Computed values

crystal  system  functional  scissile W–C bond distance [Å]  Mayer bond index of the W-C bond that the reaction cleaves  scissile Al–Cl bond distance [Å]  Mayer bond index of the Al-Cl bond that the reaction cleaves  r_W–Cl (bond formed during the reaction) [Å]  W–Cl Mayer BO (bond made in the reaction)
entrance-channel complex of the gas-phase W(CH3)6 + AlCl3 → W(CH3)5Cl + Al(CH3)Cl2 exchange reaction  in the singlet electronic state  ωB97X-D3(BJ)  2.23  0.87  2.11  1.15  5.11  0.00